{"formula": "a-InGaZnO4 obtained at a quenching rate of 270 K ps⁻¹", "case": "O atom (of those within 4 Å) whose 1s level changes most at an O vacancy holding one H (charge +1)", "xc": "r2SCAN", "remark": "such values missed their lab check; a learned potential made the glass; some sites include a lasting rearrangement of the glass", "size of the quadrupole coupling C_Q of ¹⁷O (mean over the 3 sites where it's bonded to 2 In, 1 Ga and 1 Zn) [MHz]": 2.83}